Simulation summary

crystal  symmetry  method  remark  ΔEf [eV/atom]
Cd1 S1 Se4  Pmn2_1  DFT (PBEsol)  -  0.01
Cu1 Ni1 Sn2  P-3m1  DFT (PBE)  doubtful: it includes the strain energy of another functional's geometry  -0.13
Sn2SSeTe2  P3m1  DFT-LDA  doubtful: it includes the strain energy of another functional's geometry  -0.13
Al2 O6 Pb1 Zr1  I-42m  DFT (PBE)  doubtful: it includes the strain energy of another functional's geometry  -2.57
ordered WS1.5Se0.5  P3m1  DFT-LDA  doubtful: it includes the strain energy of another functional's geometry  -0.67
ordered Sc0.8In0.2N  R-3m  PET-OMAD-S (machine-learned potential)  -  -1.63
Ge1 Si11  Pmm2  optB88-vdW  -  0.01
ordered Hf0.25Zr0.25Ti0.5O2  Pm  DFT (PBEsol)  -  -3.34
La1 O6 Ru1 Sr2  R-3  PW91  not the ground state  -2.47
ordered SrZr0.5Ti0.5O3  Pmm2  vdW-DF-cx  doubtful: it includes the strain energy of another functional's geometry  -3.49
In1 O2 Sb1 Se2  Cmmm  MACE-MPA-0 (machine-learned potential)  doubtful: it relaxed to a cell whose proportions differ from the given one's by over 8%  -0.79
AlInGa2O6  P-3m1  LAK  doubtful: it includes the strain energy of another functional's geometry  -2.31